Calculated properties

OH-terminated amorphous SiO$_2$ (4.1 OH nm⁻²), F atom (in a molecule with no bond to the surface; bonded to Si; accepting an H bond from O) of intact adsorbed SiMe3F, coverage = 0.69/nm2 by r²SCAN+rVV10 (remark: one small patch, and a learned potential made the glass; the surface is metastable, as it has a lower form) → length of the F–Si bond 1.65 angstrom, length of the hydrogen bond accepted from oxygen, measured between H and the acceptor 1.92 angstrom, vertical distance above the highest heavy atom of the adsorbate-free surface -0.6 angstrom
AlN(10-10), with one F on each top Al and one H on each top N, surface F atom (bonded to Si of the adsorbate; accepting an H bond from N; 0.9 Å above the adsorbate-free surface's top heavy atom) beside reacted SiH2Cl2 (split into ClFH2Si (with F from the slab, with no bond to the surface) and Cl (on Al)), coverage = 1.08/nm2 by r²SCAN+rVV10 (remark: other products may be lower) → surface–adsorbate F–Si bond length 1.60 angstrom, length of the hydrogen bond accepted from nitrogen, measured between H and the acceptor 2.17 angstrom